DFT results

r2SCAN+rVV10 predicts that the etch step (*O)3SiF + HF(g) → (*O)2SiF2 + *OH (HF breaking the Si-O back bond; biaxially strained by -2%) on hydroxylated (101) face of α-cristobalite (SiO2) bearing 4.9 Q³ silanols per nm² (A_cell = 1.57 nm²) has a Si-F distance at the transition state (a bond that the reaction forms) of 1.87 Å, a O-H distance at the transition state (a bond that the reaction forms) of 1.11 Å, a fluorine–hydrogen separation in the transition state for the bond that breaks of 1.27 Å, a silicon–oxygen separation in the transition state for the bond that breaks of 1.76 Å and a TS imag. freq. (lower limit) of 555 cm^-1.